DFT results

TlZnBr3 (P212121) by HSE06 -> calculated band gap 4.7 eV